Calculated properties

r2SCAN+U predicts that HgAl2CrF8 (Cmmm) has a largest atomic moment of 2.92 μB, a magnetisation of 0.00 T and a lead of parallel spins over the best other order of -154 meV per magnetic atom.